Computed values

## Ti substituting for Al at the Σ3 (111)[1-10] symmetric tilt grain boundary in CsCl-type RuAl, 1.62 solute atoms per nm²
PBEsol results
remark: not checked against measurements; the solute's site lies off the boundary plane
segregation energy relative to the equivalent site in bulk RuAl (negative if bound), most stable site: 0.25 eV